Calculated properties

amorphous In-Ga-Zn oxide (In:Ga:Zn = 1:2:1), O atom (neighbours Ga at 1.82 Å (which has 4 O), Zn at 1.97 Å (4 O), In at 2.05 Å (5 O)), defect-free, quenched sample 6, 1 eV broadening, energy scale calibrated to ZnO's measured peak by r2SCAN with a full core hole (remark: not checked against measurements; a learned potential made the glass) => O K-edge absorption cross section at the 1st of 2 peaks 1.09 Mb, absolute height of the 2nd of 2 peaks in the oxygen K-edge absorption spectrum 0.68 Mb
amorphous In-Ga oxide (In:Ga = 2:1), O atom (of a hydroxyl; neighbours In at 2.13 Å (which has 5 O), In at 2.14 Å (6 O); H at 0.977 Å; 0.98 Å from the defect) at interstitial H (charge +1; as a hydroxyl; nearest metals In at 2.6 Å, In at 2.8 Å, In at 2.8 Å, Ga at 3.3 Å and In at 3.6 Å), 1 eV broadening, energy scale calibrated to ZnO's measured peak by r2SCAN with half a core hole (remark: not checked against measurements; a learned potential made the glass) => O K-edge absorption cross section at the 1st of 3 peaks 0.74 Mb, absolute height of the 2nd of 3 peaks in the oxygen K-edge absorption spectrum 1.09 Mb, O K-edge absorption cross section at the 3rd of 3 peaks 0.55 Mb
amorphous multicomponent oxide with In, Ga and Zn cations in a mole ratio of 1:1:2, O atom (neighbours Zn at 1.88 Å (which has 4 O), Zn at 1.98 Å (4 O), Zn at 2.01 Å (4 O), In at 2.27 Å (5 O)), defect-free, quenched sample 7, 1 eV broadening, energy scale calibrated to ZnO's measured peak by r2SCAN with half a core hole (remark: not checked against measurements; a learned potential made the glass) => O K-edge absorption cross section at the 1st of 5 peaks 1.09 Mb, absolute height of the 2nd of 5 peaks in the oxygen K-edge absorption spectrum 0.97 Mb, O K-edge absorption cross section at the 3rd of 5 peaks 0.64 Mb, oxygen K-edge X-ray absorption cross section at peak 4 of 5 0.71 Mb, oxygen K-edge X-ray absorption cross section at peak 5 of 5 0.55 Mb
amorphous ternary oxide containing gallium and zinc in a mole ratio of 1 to 1, O atom (neighbours Ga at 1.83 Å (which has 4 O), Ga at 1.85 Å (4 O), Zn at 2.05 Å (4 O)), defect-free, quenched sample 3, 1 eV broadening, energy scale calibrated to ZnO's measured peak by r2SCAN with a full core hole (remark: not checked against measurements; a learned potential made the glass) => absorption cross-section at the only O K-edge peak 1.13 Mb
amorphous ternary oxide containing indium and zinc in a mole ratio of 5 to 1, O atom (neighbours Zn at 2.03 Å (which has 5 O), In at 2.20 Å (5 O), In at 2.23 Å (5 O), In at 2.32 Å (6 O)), defect-free, quenched sample 4, 1 eV broadening, energy scale calibrated to ZnO's measured peak by r2SCAN with half a core hole (remark: not checked against measurements; a learned potential made the glass) => O K-edge absorption cross section at the 1st of 4 peaks 0.95 Mb, absolute height of the 2nd of 4 peaks in the oxygen K-edge absorption spectrum 0.79 Mb, O K-edge absorption cross section at the 3rd of 4 peaks 0.95 Mb, oxygen K-edge X-ray absorption cross section at peak 4 of 4 0.53 Mb
amorphous multicomponent oxide with In, Ga and Zn cations in a mole ratio of 4:2:3, O atom (neighbours Ga at 1.80 Å (which has 4 O), Zn at 2.02 Å (5 O), In at 2.05 Å (5 O)), defect-free, quenched sample 5, 1 eV broadening, energy scale calibrated to ZnO's measured peak by LAK with a full core hole on r2SCAN geometries (remark: not checked against measurements; a learned potential made the glass) => O K-edge absorption cross section at the 1st of 4 peaks 0.65 Mb, absolute height of the 2nd of 4 peaks in the oxygen K-edge absorption spectrum 0.66 Mb, O K-edge absorption cross section at the 3rd of 4 peaks 0.83 Mb, oxygen K-edge X-ray absorption cross section at peak 4 of 4 0.70 Mb
amorphous-phase Ga2O3, O atom (neighbours Ga at 1.79 Å (which has 4 O), Ga at 1.84 Å (4 O)), defect-free, quenched sample 6, 1 eV broadening, energy scale calibrated to ZnO's measured peak by LAK with a full core hole on r2SCAN geometries (remark: not checked against measurements; a learned potential made the glass) => O K-edge absorption cross section at the 1st of 2 peaks 0.98 Mb, absolute height of the 2nd of 2 peaks in the oxygen K-edge absorption spectrum 0.53 Mb
amorphous multicomponent oxide with In, Ga and Zn cations in a mole ratio of 2:1:2, O atom (neighbours Ga at 1.87 Å (which has 4 O), In at 2.08 Å (5 O), In at 2.19 Å (6 O); 3.76 Å from the defect) at an O vacancy (charge 0; the missing O was bonded to 2 In, 1 Ga and 1 Zn; nearest metals Zn at 1.5 Å, Ga at 1.6 Å, In at 2.7 Å, In at 2.7 Å and Zn at 3.2 Å), 1 eV broadening, energy scale calibrated to ZnO's measured peak by r2SCAN with half a core hole (remark: not checked against measurements; a learned potential made the glass) => O K-edge absorption cross section at the 1st of 3 peaks 1.01 Mb, absolute height of the 2nd of 3 peaks in the oxygen K-edge absorption spectrum 1.02 Mb, O K-edge absorption cross section at the 3rd of 3 peaks 0.50 Mb
amorphous In-Ga-Zn oxide (In:Ga:Zn = 5:1:3), O atom (neighbours Zn at 1.93 Å (which has 4 O), Zn at 1.97 Å (4 O), Zn at 1.98 Å (4 O), In at 2.40 Å (5 O); 3.06 Å from the defect) at an O vacancy (charge 0; the missing O was bonded to 3 In and 1 Zn; nearest metals Zn at 1.7 Å, In at 2.0 Å, In at 2.2 Å, In at 2.8 Å and Zn at 3.0 Å), 1 eV broadening, energy scale calibrated to ZnO's measured peak by r2SCAN with a full core hole (remark: not checked against measurements; a learned potential made the glass; it may ionize in a larger cell) => O K-edge absorption cross section at the 1st of 4 peaks 0.86 Mb, absolute height of the 2nd of 4 peaks in the oxygen K-edge absorption spectrum 0.76 Mb, O K-edge absorption cross section at the 3rd of 4 peaks 0.61 Mb, oxygen K-edge X-ray absorption cross section at peak 4 of 4 0.40 Mb
amorphous multicomponent oxide with In, Ga and Zn cations in a mole ratio of 1:3:6, mean spectrum of 64 random O atoms, defect-free, 1 eV broadening, energy scale calibrated to ZnO's measured peak by r2SCAN with half a core hole (remark: not checked against measurements; a learned potential made the glass) => absorption cross-section at the only O K-edge peak 1.06 Mb
amorphous Ga-Zn oxide (Ga:Zn = 1:2), O atom (neighbours Ga at 1.83 Å (which has 5 O), Zn at 1.88 Å (4 O), Zn at 1.94 Å (4 O)), defect-free, quenched sample 6, 1 eV broadening, energy scale calibrated to ZnO's measured peak by r2SCAN with a full core hole (remark: not checked against measurements; a learned potential made the glass) => O K-edge absorption cross section at the 1st of 3 peaks 0.86 Mb, absolute height of the 2nd of 3 peaks in the oxygen K-edge absorption spectrum 0.88 Mb, O K-edge absorption cross section at the 3rd of 3 peaks 0.43 Mb
amorphous multicomponent oxide with In, Ga and Zn cations in a mole ratio of 2:2:1, O atom (neighbours Ga at 1.95 Å (which has 5 O), Zn at 2.09 Å (5 O), In at 2.11 Å (5 O), In at 2.15 Å (6 O)), defect-free, quenched sample 6, 1 eV broadening, energy scale calibrated to ZnO's measured peak by r2SCAN with a full core hole (remark: not checked against measurements; a learned potential made the glass) => O K-edge absorption cross section at the 1st of 2 peaks 1.08 Mb, absolute height of the 2nd of 2 peaks in the oxygen K-edge absorption spectrum 0.96 Mb
amorphous multicomponent oxide with In, Ga and Zn cations in a mole ratio of 3:1:2, O atom (neighbours Zn at 1.92 Å (which has 4 O), Ga at 1.92 Å (5 O), In at 2.05 Å (6 O)), defect-free, quenched sample 5, 1 eV broadening, energy scale calibrated to ZnO's measured peak by r2SCAN with half a core hole (remark: not checked against measurements; a learned potential made the glass) => O K-edge absorption cross section at the 1st of 4 peaks 0.98 Mb, absolute height of the 2nd of 4 peaks in the oxygen K-edge absorption spectrum 0.84 Mb, O K-edge absorption cross section at the 3rd of 4 peaks 0.91 Mb, oxygen K-edge X-ray absorption cross section at peak 4 of 4 0.40 Mb
amorphous multicomponent oxide with In, Ga and Zn cations in a mole ratio of 4:1:1, O atom (neighbours In at 2.07 Å (which has 5 O), In at 2.14 Å (4 O), In at 2.20 Å (6 O); 2.36 Å from the defect) at an O vacancy (charge +2; the missing O was bonded to 4 In; nearest metals In at 2.2 Å, In at 2.5 Å, In at 2.5 Å, In at 2.6 Å and In at 3.1 Å), 1 eV broadening, energy scale calibrated to ZnO's measured peak by r2SCAN with half a core hole (remark: not checked against measurements; a learned potential made the glass) => O K-edge absorption cross section at the 1st of 3 peaks 1.23 Mb, absolute height of the 2nd of 3 peaks in the oxygen K-edge absorption spectrum 0.79 Mb, O K-edge absorption cross section at the 3rd of 3 peaks 0.95 Mb
amorphous multicomponent oxide with In, Ga and Zn cations in a mole ratio of 3:2:1, O atom (neighbours Ga at 1.85 Å (which has 4 O), Ga at 1.93 Å (5 O), In at 2.17 Å (6 O)), defect-free, quenched sample 7, 1 eV broadening, energy scale calibrated to ZnO's measured peak by r2SCAN with a full core hole (remark: not checked against measurements; a learned potential made the glass) => O K-edge absorption cross section at the 1st of 3 peaks 1.19 Mb, absolute height of the 2nd of 3 peaks in the oxygen K-edge absorption spectrum 1.04 Mb, O K-edge absorption cross section at the 3rd of 3 peaks 0.64 Mb
amorphous multicomponent oxide with In, Ga and Zn cations in a mole ratio of 2:3:1, O atom (of a hydroxyl; neighbours Ga at 1.96 Å (which has 5 O), Ga at 2.09 Å (5 O), In at 2.19 Å (6 O); H at 0.989 Å; 0.99 Å from the defect) at interstitial H (charge +1; as a hydroxyl; nearest metals Ga at 2.6 Å, Ga at 2.6 Å, In at 2.7 Å, Zn at 2.8 Å and Ga at 2.8 Å), 1 eV broadening, energy scale calibrated to ZnO's measured peak by r2SCAN with half a core hole (remark: not checked against measurements; a learned potential made the glass; includes a lasting rearrangement of the glass) => O K-edge absorption cross section at the 1st of 2 peaks 0.98 Mb, absolute height of the 2nd of 2 peaks in the oxygen K-edge absorption spectrum 1.45 Mb